First-principles data

- Si-O bond breaking by F⁻ in the water-solvated Si(CH3)(OH)2-OH cluster model of a low-dielectric-constant organosilicate, extra explicit waters: 3, etchant: 1 M, mechanism: associative: DLPNO-CCSD(T)/CBS//B3LYP-D4 plus ωB97M-V/SMD solvation (remark: this method missed its lab check) Gibbs free energy of association of the separated reactants into the reactant complex at 25 °C 7.2 kJ mol⁻¹, first transition-state free energy referenced to the reactants at infinite separation (silicon–fluorine bond formation, 25 °C) 60.3 kJ mol⁻¹, ΔG of the adduct intermediate with respect to the separate reactants at 25 °C 43.2 kJ mol⁻¹, Gibbs energy of the Si–O cleavage/H-transfer transition state TS2 at 25 °C relative to the reactants at infinite separation 86.4 kJ mol⁻¹, relative Gibbs energy of the post-reaction complex (25 °C, separated reactants as zero) 31.0 kJ mol⁻¹
- aqueous cleavage of the Si-H bond of Si(OSiH3)2(SiH3)-H (a cluster model of silicon's native oxide) by water, 3 additional explicit water molecules, pure water, associative mechanism: ωB97M-V/C-PCM//B3LYP-D4 (remark: this method missed its lab check) Gibbs free energy of association of the separated reactants into the reactant complex at 25 °C 34.3 kJ mol⁻¹, first transition-state Gibbs energy referenced to infinitely separated reactants (silicon–oxygen bond formation and 2 hydrogen transfers, 25 °C) 94.9 kJ mol⁻¹, ΔG of the adduct intermediate with respect to the separate reactants at 25 °C 85.9 kJ mol⁻¹, G_TS2 − ΣG(isolated reactants) at 25 °C (cleavage of the Si–H bond accompanied by 2 H transfers) 105.2 kJ mol⁻¹, relative Gibbs energy of the post-reaction complex (25 °C, separated reactants as zero) -73.2 kJ mol⁻¹
- Ge–Sn bond cleavage in Ge(OH)3-SnH3 (a cluster model of GeSn) by HF2⁻ in aqueous solution, extra explicit waters: 3, etchant: 1 M, mechanism: associative: PBE0-D3(BJ)/SMD//B3LYP-D4 (remark: this method missed its lab check) Gibbs free energy of association of the separated reactants into the reactant complex at 25 °C 17.4 kJ mol⁻¹, first transition-state free energy referenced to the reactants at infinite separation (germanium–fluorine bond formation, 25 °C) 43.7 kJ mol⁻¹, G_rel of the 1st intermediate (adduct, T = 25 °C, referenced to separated reactants) 39.1 kJ mol⁻¹, free energy of the second transition state (Ge–Sn bond breaking) relative to the isolated reactants at 25 °C 104.5 kJ mol⁻¹, ΔG(IM2) relative to isolated reactants (bond cleaved, new group on central atom, T = 25 °C) 90.8 kJ mol⁻¹, G(TS3) − ΣG(isolated reactants) for Ge–F bond making with H transfer at 25 °C 110.4 kJ mol⁻¹
- aqueous-phase H3PO4-mediated hydrolysis of the Si–N linkage in hydrogen-rich nitride or polysilazane modeled as the SiH2(NH2)-NHSiH3 cluster, extra explicit waters: 3, etchant: 1 M, mechanism: associative: r2SCAN-D4/SMD//B3LYP-D4 (remark: this method missed its lab check) Gibbs free energy of association of the separated reactants into the reactant complex at 25 °C -0.1 kJ mol⁻¹, first transition-state free energy referenced to the reactants at infinite separation (silicon–oxygen bond formation, 25 °C) 8.9 kJ mol⁻¹, G_rel of the 1st intermediate (adduct, T = 25 °C, referenced to separated reactants) -30.1 kJ mol⁻¹, ΔG(TS2, 2 H transfers) vs. separated reactants at 25 °C -7.8 kJ mol⁻¹, Gibbs free energy of the second intermediate (adduct) relative to the separated reactants at 25 °C -41.2 kJ mol⁻¹, TS3 free energy referenced to the free reactants (Si-O bond making, 25 °C) -10.5 kJ mol⁻¹
- the aqueous cleavage of the Ge-Si bond of GeH2(SiH3)-SiH3 (a cluster model of SiGe) by water (helped by HF), 3 further explicit waters, etchant at 1 mol/L, direct path with no adduct: LC-ωPBE-D3(BJ)/SMD//B3LYP-D4 (remark: this method missed its lab check) Gibbs free energy of association of the separated reactants into the reactant complex at 25 °C 28.7 kJ mol⁻¹, Gibbs energy of the transition state relative to the separated reactants (Si-F forms, Ge-O forms, Ge-Si breaks and H transfer, 25 °C) 190.6 kJ/mol, relative Gibbs energy of the post-reaction complex (25 °C, separated reactants as zero) 36.1 kJ mol⁻¹
- the aqueous oxidation of the Si-Sb bond of SiH2(OH)-SbH2 (a cluster model of antimony-doped silicon) by H2O2, 3 further explicit waters, etchant at 1 mol/L, multistep oxidation: ωB97M-V/SMD//B3LYP-D4 (remark: this method missed its lab check) Gibbs free energy of association of the separated reactants into the reactant complex at 25 °C 24.3 kJ mol⁻¹, G_rel of the 1st intermediate (adduct, T = 25 °C, referenced to separated reactants) 76.2 kJ mol⁻¹, free energy of the second transition state (Si–Sb bond breaking) relative to the isolated reactants at 25 °C 77.0 kJ mol⁻¹, ΔG(IM2) relative to isolated reactants (bond cleaved, new group on central atom, T = 25 °C) 64.2 kJ mol⁻¹, Gibbs energy of the third transition state relative to the separated reactants (Sb-O forms, O-O breaks and H transfer, 25 °C) 85.5 kJ/mol, relative Gibbs energy of the post-reaction complex (25 °C, separated reactants as zero) -408.1 kJ mol⁻¹
- aqueous H2O2 oxidation of the Ge–H bond in the SiGe model cluster GeH(SiH3)F–H, stepwise oxidation mechanism, 3 additional explicit waters, etchant concentration 1 mol/L: LC-ωPBE-D3(BJ)/SMD//B3LYP-D4 (remark: this method missed its lab check) Gibbs free energy of association of the separated reactants into the reactant complex at 25 °C 26.1 kJ mol⁻¹, ΔG of the adduct intermediate with respect to the separate reactants at 25 °C 65.0 kJ mol⁻¹, ΔG(TS2) vs. separated reactants (H–O forming, Ge–H and O–O breaking, 25 °C) 161.4 kJ mol⁻¹, relative Gibbs energy of the post-reaction complex (25 °C, separated reactants as zero) -358.8 kJ mol⁻¹
- aqueous cleavage of the P-O bond of [PH(O)2-OCH2CH3]⁻ by acid hydrolysis with H3O⁺, reactants plus 3 explicit H2O, etchant conc. 1 M, direct non-adduct route: ωB97M-V/SMD//B3LYP-D4 (remark: this method missed its lab check) Gibbs free energy of association of the separated reactants into the reactant complex at 25 °C 1.3 kJ mol⁻¹, G(TS) − G(separated reactants) at 25 °C for forming P-O, breaking P-O and transferring 2 H 103.2 kJ mol⁻¹, relative Gibbs energy of the post-reaction complex (25 °C, separated reactants as zero) -12.2 kJ mol⁻¹
- the aqueous cleavage of the Si-O bond of Si(OSiH3)2F-OSiH3 (a cluster model of SiO2) by H3PO4, 3 further explicit waters, etchant at 1 mol/L, associative path: ωB97M-V/SMD//B3LYP-D4 (remark: this method missed its lab check) Gibbs free energy of association of the separated reactants into the reactant complex at 25 °C 29.6 kJ mol⁻¹, first transition-state free energy referenced to the reactants at infinite separation (silicon–oxygen bond formation, 25 °C) 50.5 kJ mol⁻¹, G_rel of the 1st intermediate (adduct, T = 25 °C, referenced to separated reactants) 42.4 kJ mol⁻¹, Gibbs free energy of the second intermediate (adduct) relative to the separated reactants at 25 °C 57.1 kJ mol⁻¹, relative Gibbs energy of the post-reaction complex (25 °C, separated reactants as zero) 35.8 kJ mol⁻¹
- Sc–O bond cleavage in Sc(OH)2(H2O)-OSc(OH)2(H2O) (a cluster model of Sc2O3) by HCl in aqueous solution, with 3 extra waters treated explicitly, 1 mol L⁻¹ preassembled etchant, metal first coordinates the incoming group: PBE0-D3(BJ)/SMD//B3LYP-D4 (remark: this method missed its lab check; includes the metal's uptake of water; the metal may hold too few waters; forms with a further bridge, which can be much lower, were left out) Gibbs free energy of association of the separated reactants into the reactant complex at 25 °C -90.9 kJ mol⁻¹, first transition-state free energy referenced to the reactants at infinite separation (scandium–chlorine bond formation, 25 °C) -76.9 kJ mol⁻¹, free energy at 25 °C of the intermediate with the bond unbroken and a new non-aqua ligand on the metal centre, relative to the isolated reactants -100.6 kJ mol⁻¹, free energy of the second transition state (Sc–O bond breaking) relative to the isolated reactants at 25 °C -49.5 kJ mol⁻¹, relative Gibbs energy of the post-reaction complex (25 °C, separated reactants as zero) -75.0 kJ mol⁻¹
- the aqueous cleavage of the Ga-N bond of Ga(OH)2(H2O)-NHGa(OH)2(H2O) (a cluster model of GaN) by HF with H3O⁺, 3 further explicit waters, etchant at 1 mol/L, its parts already together, a path on which the metal first binds the new group: ωB97M-V/C-PCM//B3LYP-D4 (remark: this method missed its lab check; includes the metal's uptake of water; the metal may hold too few waters; forms with a further bridge, which can be much lower, were left out) Gibbs free energy of association of the separated reactants into the reactant complex at 25 °C -24.7 kJ mol⁻¹, first transition-state free energy referenced to the reactants at infinite separation (gallium–fluorine bond formation, 25 °C) 1.3 kJ mol⁻¹, free energy at 25 °C of the intermediate with the bond unbroken and a new non-aqua ligand on the metal centre, relative to the isolated reactants -68.7 kJ mol⁻¹, free energy of the second transition state (Ga–N bond breaking) relative to the isolated reactants at 25 °C 13.0 kJ mol⁻¹, relative Gibbs energy of the post-reaction complex (25 °C, separated reactants as zero) -75.3 kJ mol⁻¹
- the aqueous cleavage of the Si-C bond of SiF3-CH2SiH3 (a cluster model of SiC or SiCO) by F⁻, 3 further explicit waters, etchant at 1 mol/L, associative path: DLPNO-CCSD(T)/CBS//B3LYP-D4 plus ωB97M-V/SMD solvation (remark: this method missed its lab check) Gibbs free energy of association of the separated reactants into the reactant complex at 25 °C 35.5 kJ mol⁻¹, G_rel of the 1st intermediate (adduct, T = 25 °C, referenced to separated reactants) -8.8 kJ mol⁻¹, Gibbs energy at 25 °C of the second transition state, where the silicon–oxygen bond forms, referenced to infinitely separated reactants 17.7 kJ mol⁻¹, Gibbs free energy of the second intermediate (adduct) relative to the separated reactants at 25 °C 19.6 kJ mol⁻¹, Gibbs energy of the third transition state relative to the separated reactants (Si-C breaks and H transfer, 25 °C) 122.2 kJ/mol, relative Gibbs energy of the post-reaction complex (25 °C, separated reactants as zero) -98.8 kJ mol⁻¹
- solution-phase oxidation by ClO⁻ of the Ge–Si linkage in GeH2(SiH3)–SiH3 (a cluster mimicking SiGe, with water as solvent), 3 additional explicit water molecules, 1 M etchant, single-step oxidation: ωB97M-V/C-PCM//B3LYP-D4 (remark: this method missed its lab check) Gibbs free energy of association of the separated reactants into the reactant complex at 25 °C 40.2 kJ mol⁻¹, Gibbs energy of the transition state relative to the separated reactants (Ge-O forms, Si-O forms, Ge-Si breaks and O-Cl breaks, 25 °C) 55.5 kJ/mol, relative Gibbs energy of the post-reaction complex (25 °C, separated reactants as zero) -372.3 kJ mol⁻¹
- the aqueous oxidation of the Si-H bond of Si(GeH3)3-H (a cluster model of SiGe) by peracetic acid, 3 further explicit waters, etchant at 1 mol/L, one-step oxidation: PBE0-D3(BJ)/SMD//B3LYP-D4 (remark: this method missed its lab check) Gibbs free energy of association of the separated reactants into the reactant complex at 25 °C 17.4 kJ mol⁻¹, Gibbs energy of the transition state relative to the separated reactants (Si-O forms, H-O forms, Si-H breaks, O-O breaks and H transfer, 25 °C) 107.7 kJ/mol, relative Gibbs energy of the post-reaction complex (25 °C, separated reactants as zero) -381.4 kJ mol⁻¹
- cleavage of the Si–N bond of the silicon nitride cluster model Si(NHSiH3)3-NH2 by H2SO4 in aqueous solution, 3 additional explicit water molecules, 1 M preassociated etchant, associative pathway: ωB97M-V/C-PCM//B3LYP-D4 (remark: this method missed its lab check) Gibbs free energy of association of the separated reactants into the reactant complex at 25 °C -42.5 kJ mol⁻¹, G_rel of the 1st intermediate (adduct, T = 25 °C, referenced to separated reactants) -1.3 kJ mol⁻¹, ΔG(TS2, 2 H transfers) vs. separated reactants at 25 °C 7.5 kJ mol⁻¹, Gibbs free energy of the second intermediate (adduct) relative to the separated reactants at 25 °C -47.3 kJ mol⁻¹, Gibbs free energy of TS3 (Si-N bond cleavage) relative to the separated reactants at 25 °C -30.5 kJ mol⁻¹, relative Gibbs energy of the post-reaction complex (25 °C, separated reactants as zero) -103.6 kJ mol⁻¹
- Si–O bond cleavage in Si(OH)2F-OSi(OH)3 (a cluster model of SiO2) by H2F3⁻ in aqueous solution, extra explicit waters: 3, etchant: 1 M, mechanism: associative: PBE0-D3(BJ)/SMD//B3LYP-D4 (remark: this method missed its lab check) Gibbs free energy of association of the separated reactants into the reactant complex at 25 °C -7.8 kJ mol⁻¹, first transition-state Gibbs energy referenced to infinitely separated reactants (silicon–fluorine bond formation and 2 hydrogen transfers, 25 °C) 19.9 kJ mol⁻¹, G_rel of the 1st intermediate (adduct, T = 25 °C, referenced to separated reactants) 1.0 kJ mol⁻¹, TS2 free energy referenced to the free reactants (H-transfer step, T = 25 °C) 23.5 kJ mol⁻¹, Gibbs free energy of the second intermediate (adduct) relative to the separated reactants at 25 °C 21.5 kJ mol⁻¹, Gibbs free energy of TS3 (Si-O bond cleavage) relative to the separated reactants at 25 °C 26.3 kJ mol⁻¹
- Si–N scission reaction between F⁻ and a water-solvated silicon nitride cluster (SiF3-NHSiH3), no further explicit waters, etchant at 1 mol/L, associative path: DLPNO-CCSD(T)/CBS//B3LYP-D4 plus ωB97M-V/SMD solvation (remark: this method missed its lab check; with so few waters the separated reactants lie too high, so the etchant seems too reactive) Gibbs free energy of association of the separated reactants into the reactant complex at 25 °C -22.7 kJ mol⁻¹, first transition-state free energy referenced to the reactants at infinite separation (silicon–fluorine bond formation, 25 °C) -8.8 kJ mol⁻¹, ΔG of the adduct intermediate with respect to the separate reactants at 25 °C -116.6 kJ mol⁻¹, relative Gibbs energy of the post-reaction complex (25 °C, separated reactants as zero) 92.8 kJ mol⁻¹
- the aqueous cleavage of the Si-Si bond of Si(SiH3)(NH2)(OH)-SiH3 (a cluster model of silicon with nitrogen) by OH⁻, 3 further explicit waters, etchant at 1 mol/L, associative path: r2SCAN-D4/SMD//B3LYP-D4 (remark: this method missed its lab check) Gibbs free energy of association of the separated reactants into the reactant complex at 25 °C -15.4 kJ mol⁻¹, first transition-state free energy referenced to the reactants at infinite separation (silicon–oxygen bond formation, 25 °C) 36.2 kJ mol⁻¹, G_rel of the 1st intermediate (adduct, T = 25 °C, referenced to separated reactants) 9.2 kJ mol⁻¹, ΔG‡ of TS2 (Si–Si scission, 25 °C) measured from the separated reactants 16.1 kJ mol⁻¹, ΔG(IM2) relative to isolated reactants (bond cleaved, new group on central atom, T = 25 °C) -15.7 kJ mol⁻¹, G(TS3, H transfer) − G(isolated reactants) at 25 °C -17.8 kJ mol⁻¹
- neutral aqueous hydrolysis of B(OH)2–NHSiH3 (a cluster mimicking SiBN) at the B–N bond, 3 additional explicit water molecules, pure water, associative mechanism: DLPNO-CCSD(T)/CBS//B3LYP-D4 plus ωB97M-V/SMD solvation (remark: this method missed its lab check) Gibbs free energy of association of the separated reactants into the reactant complex at 25 °C 15.3 kJ mol⁻¹, G_rel of the 1st intermediate (adduct, T = 25 °C, referenced to separated reactants) 72.1 kJ mol⁻¹, ΔG(TS2, 3 H transfers) vs. separated reactants at 25 °C 96.1 kJ mol⁻¹, Gibbs free energy of the second intermediate (adduct) relative to the separated reactants at 25 °C 24.3 kJ mol⁻¹, Gibbs free energy of TS3 (B-N bond cleavage) relative to the separated reactants at 25 °C 34.1 kJ mol⁻¹, relative Gibbs energy of the post-reaction complex (25 °C, separated reactants as zero) 0.6 kJ mol⁻¹
- the aqueous cleavage of the Si-Si bond of SiHF2-SiH3 (a cluster model of silicon) by OH⁻, 3 further explicit waters, etchant at 1 mol/L, associative path: DLPNO-CCSD(T)/CBS//B3LYP-D4 plus ωB97M-V/SMD solvation (remark: this method missed its lab check) Gibbs free energy of association of the separated reactants into the reactant complex at 25 °C 36.1 kJ mol⁻¹, G_rel of the 1st intermediate (adduct, T = 25 °C, referenced to separated reactants) -52.5 kJ mol⁻¹, ΔG‡ of TS2 (Si–Si scission, 25 °C) measured from the separated reactants -3.8 kJ mol⁻¹, ΔG(IM2) relative to isolated reactants (bond cleaved, new group on central atom, T = 25 °C) -16.7 kJ mol⁻¹, Gibbs energy ΔG of transition state 3 (involving 2 hydrogen transfers) at 25 °C referenced to the reactants at infinite separation -10.1 kJ mol⁻¹, relative Gibbs energy of the post-reaction complex (25 °C, separated reactants as zero) -174.2 kJ mol⁻¹
- aqueous Si–N hydrolysis (cluster: Si(NH2)3-NHBH2, model for: SiBN, reagent: H2O, assisting species: H3PO4), 3 further explicit waters, etchant at 1 mol/L: PBE0-D3(BJ)/SMD//B3LYP-D4 (remark: this method missed its lab check) Gibbs free energy of association of the separated reactants into the reactant complex at 25 °C -18.5 kJ mol⁻¹, relative Gibbs energy of the post-reaction complex (25 °C, separated reactants as zero) -100.1 kJ mol⁻¹
- the aqueous cleavage of the Si-N bond of Si(NH2)2F-NHSiH3 (a cluster model of silicon nitride) by H3PO4 with H3O⁺, 3 further explicit waters, etchant at 1 mol/L, its parts already together, associative path: LC-ωPBE-D3(BJ)/SMD//B3LYP-D4 (remark: this method missed its lab check) Gibbs free energy of association of the separated reactants into the reactant complex at 25 °C -20.5 kJ mol⁻¹, G_rel of the 1st intermediate (adduct, T = 25 °C, referenced to separated reactants) -53.8 kJ mol⁻¹, ΔG(TS2, 3 H transfers) vs. separated reactants at 25 °C -49.9 kJ mol⁻¹, Gibbs free energy of the second intermediate (adduct) relative to the separated reactants at 25 °C -93.4 kJ mol⁻¹, TS3 free energy referenced to the free reactants (Si-O bond making, 25 °C) -48.1 kJ mol⁻¹, Gibbs energy of the third reaction intermediate (adduct) minus the summed Gibbs energies of the individual reactants at 25 °C -95.2 kJ mol⁻¹
- Si-Ge bond breaking by F⁻(aq) in SiGe modeled as a Si(GeH3)F2-GeH3 cluster, extra explicit waters: 3, etchant: 1 M, mechanism: associative: ωB97M-V/SMD//B3LYP-D4 (remark: this method missed its lab check) Gibbs free energy of association of the separated reactants into the reactant complex at 25 °C 30.6 kJ mol⁻¹, G_rel of the 1st intermediate (adduct, T = 25 °C, referenced to separated reactants) -7.4 kJ mol⁻¹, free energy of the second transition state (Si–Ge bond breaking) relative to the isolated reactants at 25 °C 32.6 kJ mol⁻¹, ΔG(IM2) relative to isolated reactants (bond cleaved, new group on central atom, T = 25 °C) 23.8 kJ mol⁻¹, Gibbs energy at 25 °C of the third reaction intermediate (bond broken, new group bonded to the center) minus that of the separated reactants 16.3 kJ mol⁻¹, relative Gibbs energy of TS4 (2 H transfers, 25 °C, separated reactants taken as zero) 17.5 kJ mol⁻¹
- aqueous oxidation of the Si-H bond of Si(OH)-H on an edge of a ten-atom cage cut from silicon and capped with H, as on a (100) face (a cluster model of silicon) by peracetic acid, stepwise oxidation mechanism, 3 additional explicit waters, etchant concentration 1 mol/L: r2SCAN-D4/SMD//B3LYP-D4 (remark: this method missed its lab check) Gibbs free energy of association of the separated reactants into the reactant complex at 25 °C 15.0 kJ mol⁻¹, first transition-state Gibbs energy referenced to infinitely separated reactants (silicon–oxygen bond formation and 3 hydrogen transfers, 25 °C) 56.1 kJ mol⁻¹, ΔG of the adduct intermediate with respect to the separate reactants at 25 °C 40.6 kJ mol⁻¹, Gibbs energy of the second transition state relative to the separated reactants (H-O forms, Si-H breaks, O-O breaks and 3 H transfers, 25 °C) 55.1 kJ/mol, relative Gibbs energy of the post-reaction complex (25 °C, separated reactants as zero) -418.9 kJ mol⁻¹